Simulation summary

Al adatom on a free-standing 1H-TaS2 monolayer containing a single top-layer S vacancy, where it lands from above, in a periodic sheet of 47 atoms by rev-vdW-DF2 → work function (on the atom's side) 5.60 eV
(101)-oriented α-cristobalite SiO2 with 4.9 single surface silanol groups per square nanometer, etch step (*O)2TiF2 + HF(g) + H2O(g) → (*O)TiF3 + *OH + H2O(g) (HF breaking the Ti-O back bond, with H2O as the proton's relay; once the site has reacted with 1 HF; Ti in place of the reacting Si atom; the site also has a dative bond to *OH), 1.63 nm² cell by r²SCAN+rVV10 (remark: not checked against measurements) → co-adsorption energy of both molecules before reaction (negative if bound) -1.48 eV, reaction energy (from the separated reactants to the separated products) -0.49 eV, reaction energy (from the separated reactants to the adsorbed products, before desorption) -0.98 eV, desorption energy of the gaseous product 0.49 eV